First-principles data

We ran DFT-r2SCAN on the Si_Y–Hf_Y center in bixbyite yttrium oxide (charge state -2, Y site with 6 O neighbours at 2.25–2.33 Å and Y site with 6 O neighbours at 2.28 Å) (remark: such values missed their lab check, which had only other elements) and found that its Y 3d E_B(defective) − E_B(pristine) in the initial-state picture for an atom 2.9 Å from the defect centre is -0.24 eV, its Y 3d E_B(defective) − E_B(pristine) in the initial-state picture for an atom 3.3 Å from the defect centre is -0.64 eV, its Y 3d E_B(defective) − E_B(pristine) in the initial-state picture for an atom 3.8 Å from the defect centre is -0.66 eV, its Y 3d E_B(defective) − E_B(pristine) in the initial-state picture for an atom 4.1 Å from the defect centre is -0.89 eV and its Y 3d E_B(defective) − E_B(pristine) in the initial-state picture for an atom 4.4 Å from the defect centre is -0.58 eV.